r²SCAN on HSE06 geometries run on rutile O2Ti [P4_2/mnm, #136], Tc(Ti), charge -1, S = 1, approximately D2h symmetry finished: sum of O atomic spin populations = 0.35 electrons, sum of Tc atomic spin populations = 1.66 electrons, sum of Ti atomic spin populations = -0.01 electrons